DFT results

| crystal | system | theory | vacuum work function [eV] |
|---|---|---|---|
| covellite copper monosulfide | (10-11) face, top layer Cu (out of CuS), then Cu, 2 S (out of CuS2) and CuS2 | r2SCAN | 5.37 |